We ran r2SCAN+rVV10//rev-vdW-DF2 on NH2N* on Mo(111) (remark: the same calculation in rev-vdW-DF2 missed its lab check) and found that its formation energy (against NH3(g) and H2(g)) is 0.19 eV.
When SiFI2 adsorbed on Si-terminated tetragonal WSi2(112) is calculated with rev-vdW-DF2 (remark: this method missed its lab check; the surface itself rearranges; some starts fell apart, so it may be short-lived), the formation energy (against HF(g), SiH4(g), HI(g) and H2(g)) is -3.99 eV.
We ran optB88-vdW//rev-vdW-DF2 on BCl adsorbed on Ru(0001) (remark: the same calculation in rev-vdW-DF2 missed its lab check) and found that its formation energy (against BH3(g), HCl(g) and H2(g)) is -2.50 eV.
We ran rev-vdW-DF2 on IrF adsorbed on Ir(211) (remark: this method missed its lab check) and found that its formation energy (against Ir(s), HF(g) and H2(g)) is -0.24 eV.
We ran HSE06 (relaxed in HSE06) on the fluorine-on-oxygen substitutional defect in amorphous indium-gallium-zinc oxide (In:Ga:Zn molar ratio of 1:2:1) (O site, d(O–Ga) = 1.82, 1.90 Å and d(O–In) = 2.20 Å in the pristine structure, E_F = E_CBM, chemical potentials from ½F2 and ½O2) (remark: a learned potential made the glass; not checked against measurements; one site in one model; the ion has left its site, so it's more like an interstitial near a neutral vacancy) and found that its formation energy (charge -1) is 0.59 eV.
We ran r2SCAN meta-GGA on an H-occupied O vacancy in amorphous In-Ga oxide with In:Ga = 3:1 (mean over sites, Fermi level at the conduction band minimum, against ½O2 and ½H2) (remark: a learned potential made the glass; not checked against measurements; some of its traps are shallow in r2SCAN, and may ionise in a larger cell) and found that its formation energy (charge -1) is 5.30 eV.
We ran optB88-vdW//rev-vdW-DF2 on Co(CO)(NO) adsorbed on Co/Si-terminated CoSi(100) (remark: the same calculation in rev-vdW-DF2 missed its lab check) and found that its formation energy (against Co(s), CH4(g), H2O(g), NH3(g) and H2(g)) is 2.62 eV.
We ran r2SCAN+rVV10//rev-vdW-DF2 on AlH adsorbed on W(110) (remark: the same calculation in rev-vdW-DF2 missed its lab check) and found that its formation energy (against Al(s) and H2(g)) is -1.10 eV.
When COH adsorbed on Si-terminated TaSi2(10-12) is calculated with r2SCAN+rVV10//rev-vdW-DF2 (remark: the same calculation in rev-vdW-DF2 missed its lab check), the formation energy (against CH4(g), H2O(g) and H2(g)) is 1.97 eV.
We ran r2SCAN+rVV10//rev-vdW-DF2 on Ti(N(CH3)2)2Cp adsorbed on Al-terminated Al3Ti(110) (remark: the same calculation in rev-vdW-DF2 missed its lab check; may include the slab's own magnetism) and found that its formation energy (against Ti(s), CH4(g), NH3(g) and H2(g)) is 6.85 eV.
When Rh(C2H4) adsorbed on Si-terminated MnP-type RhSi(011) (axes b < a < c) is calculated with optB88-vdW//rev-vdW-DF2 (remark: the same calculation in rev-vdW-DF2 missed its lab check), the formation energy (against Rh(s), CH4(g) and H2(g)) is 1.42 eV.
When Al(N(CH3)2)(C2H5) adsorbate on Al3Sc(111) with mixed Al/Sc termination is calculated with rev-vdW-DF2 (remark: this method missed its lab check), the formation energy (against Al(s), CH4(g), NH3(g) and H2(g)) is 1.51 eV.
When atomic H adsorbed on Al-terminated θ-CuAl2(001) precovered with 8.2 CH3 per nm² (in-plane cell area 1.46 nm²) is calculated with RPBE//rev-vdW-DF2 (remark: the same calculation in rev-vdW-DF2 missed its lab check on clean surfaces), the formation energy (against H2(g)) is 0.00 eV and the change in adsorption energy from the clean surface (positive if weaker) is 0.03 eV.
We ran r2SCAN meta-GGA on interstitial O in amorphous In-Ga-Zn oxide (In:Ga:Zn = 4:1:1) (at a site where it rests at charge 0 as a peroxide ion, with O bonded to Zn at 2.04 Å, In at 2.20 Å, In at 2.46 Å, and O bonded to In at 2.10 Å, In at 2.35 Å, Fermi level at the conduction band minimum, against ½O2) (remark: a learned potential made the glass; not checked against measurements, and a related check on crystals missed; one site in one model) and found that its formation energy (charge 0) is 0.82 eV and its formation energy (charge -2) is -0.35 eV.
When CH2CHCH/CoSi2(111) (Si-terminated) is calculated with r2SCAN+rVV10//rev-vdW-DF2 (remark: the same calculation in rev-vdW-DF2 missed its lab check), the formation energy (against CH4(g) and H2(g)) is 2.87 eV.
We ran r2SCAN+rVV10//rev-vdW-DF2 on atomic Al adsorbed on Cu(111) (remark: the same calculation in rev-vdW-DF2 missed its lab check) and found that its formation energy (against Al(s)) is 0.33 eV.
When oxygen interstitial (O_i) in amorphous In-Ga oxide with In:Ga = 1:5 (at a site where it rests at charge 0 as a peroxide ion, with O bonded to Ga at 1.96 Å, Ga at 1.98 Å, and O bonded to In at 2.06 Å, In at 2.26 Å, Fermi level at the conduction band minimum, against ½O2) is calculated with DD-PBE0 (remark: a learned potential made the glass; not checked against measurements, and a related check on crystals missed; a single hole may be bound too weakly; one site in one model), the formation energy (charge -1) is -0.39 eV.
When O at an interstitial site in a-InGaZnO4 (at a site where it rests at charge 0 as a peroxide ion, with O bonded to Zn at 2.05 Å, Ga at 2.07 Å, and O bonded to Ga at 1.95 Å, Zn at 2.10 Å, In at 2.28 Å, Fermi level at the conduction band minimum, against ½O2) is calculated with r2SCAN meta-GGA (remark: a learned potential made the glass; not checked against measurements, and a related check on crystals missed; one site in one model), the formation energy (charge 0) is 0.90 eV and the formation energy (charge -2) is -1.02 eV.
When the nitrogen-on-oxygen substitutional defect in amorphous indium-gallium-zinc oxide (In:Ga:Zn molar ratio of 1:1:4) (mean over sites, Fermi level at the conduction band minimum, against ½N2 and ½O2) is calculated with HISS (remark: a learned potential made the glass; not checked against measurements, and a related check on crystals missed; a single hole may be bound too weakly), the formation energy (charge 0) is 4.73 eV.
When F-doped amorphous In-Zn-O (one F_O, In:Zn = 1:2) (at an O site originally bonded to Zn at 2.02 Å, In at 2.09 Å, In at 2.13 Å, Zn at 2.22 Å, Fermi level at the conduction band minimum, against ½F2 and ½O2) is calculated with DD-PBE0 (remark: a learned potential made the glass; not checked against measurements; one site in one model; may include the glass's own relaxation), the formation energy (charge +1) is -0.41 eV.
We ran rev-vdW-DF2 on Al(C2H5)3Cl adsorbed on Al-terminated Al3Ta(110) (remark: this method missed its lab check) and found that its formation energy (against Al(s), CH4(g), HCl(g) and H2(g)) is 1.66 eV.
We ran r2SCAN+rVV10//rev-vdW-DF2 on the Si-terminated C49-TiSi2(021) slab (cell edges a < c < b) with adsorbed SiBr2N(CH3)2 (remark: the same calculation in rev-vdW-DF2 missed its lab check; some starts fell apart, so it may be short-lived) and found that its formation energy (against CH4(g), NH3(g), SiH4(g), HBr(g) and H2(g)) is -1.18 eV.
When interstitial Cl in amorphous In2O3 (at a site where it rests at charge -1 as a chloride ion, with Cl bonded to In at 2.67 Å, In at 2.73 Å, In at 2.75 Å, In at 2.77 Å, In at 2.90 Å, Fermi level at the conduction band minimum, against ½Cl2) is calculated with HSE06 hybrid DFT (remark: a learned potential made the glass; not checked against measurements; one site in one model), the formation energy (charge -1) is -0.04 eV.
When TiHNF on N/Ti-terminated TiN(100) is calculated with rev-vdW-DF2 (remark: this method missed its lab check), the formation energy (against Ti(s), HF(g), NH3(g) and H2(g)) is -2.56 eV.
We ran HSE06 hybrid DFT on V_O near the SiO2/Si(110) interface (depth 5.5 Å in a-SiO2 from interface 2, site with 2 Si bonds, Fermi level at the Si valence-band maximum, referenced to O2 molecules) (remark: one site in one model; not converged with the cell's size; not checked against measurements) and found that its formation energy (charge +2) is 7.74 eV.
When interstitial H near SiO2 on Si-strained Si0.75Ge0.25(110) (8.5 Å into the Si0.75Ge0.25 from interface 2, bonded to 2 Si at charge +1, bonded to 1 Si at charge -1, Fermi level at the VBM of Si0.75Ge0.25, against H2 molecules) is calculated with HISS (remark: one site in one model; not checked against measurements), the formation energy (charge +1) is 0.93 eV, the formation energy (charge 0) is 1.98 eV and the formation energy (charge -1) is 2.40 eV.
When V_N near the Si2N2O/Si(001) interface (depth 1.7 Å in a-Si2N2O from interface 2, site with 3 Si bonds, Fermi level at the Si valence-band maximum, referenced to N2 molecules) is calculated with HSE06 hybrid DFT (remark: one site in one model; a nearby site is lower; a lower state of another sort isn't counted; not checked against measurements), the formation energy (charge +1) is 2.79 eV.
We ran DD-PBE0 on O_i defect in amorphous In-Ga-Zn oxide, cation ratio In:Ga:Zn = 1:1:2 (peroxide-type site, coordination in charge state 0: O_a (Zn 2.01 Å, In 2.17 Å), O_b (Zn 1.97 Å, In 2.29 Å), Fermi level: CBM, reference: ½O2) (remark: a learned potential made the glass; not checked against measurements, and a related check on crystals missed; one site in one model; includes a lasting rearrangement of the glass) and found that its formation energy (charge -2) is -2.12 eV.
When interstitial N2 in a-InGaZnO with In:Ga:Zn = 10:1:1 (at a site beside a void where it rests at charge 0 as an N2 molecule, with N bonded to In at 2.64 Å, and N bonded to In at 2.47 Å, Fermi level at the conduction band minimum, against N2 gas) is calculated with HSE06 hybrid DFT (remark: a learned potential made the glass; not checked against measurements; without dispersion; one site in one model; includes a lasting rearrangement of the glass), the formation energy (charge 0) is 1.75 eV.
We ran HSE06 hybrid DFT on one added water molecule (whole or as two hydroxyls) in amorphous In-Ga oxide (In:Ga = 1:1) (at a site beside a void where it rests at charge 0 as two hydroxyls, with O bonded to Ga at 1.86 Å, In at 2.14 Å, and O bonded to Ga at 2.01 Å, In at 2.41 Å, In at 2.60 Å, Fermi level at the conduction band minimum, against water vapour) (remark: a learned potential made the glass; not checked against measurements, and a related check on crystals missed; without dispersion; one site in one model) and found that its formation energy (charge 0) is -0.40 eV.
We ran r2SCAN meta-GGA on N2 as a molecular interstitial in an amorphous oxide with cation composition In:Zn = 1:3 (void-adjacent site average, E_F = E_CBM, vs. N2(g)) (remark: a learned potential made the glass; not checked against measurements; without dispersion) and found that its formation energy (charge 0) is 1.52 eV.
When C2 adsorbed on Si-terminated Mo5Si3(110) is calculated with optB88-vdW//rev-vdW-DF2 (remark: the same calculation in rev-vdW-DF2 missed its lab check), the formation energy (against CH4(g) and H2(g)) is 4.22 eV.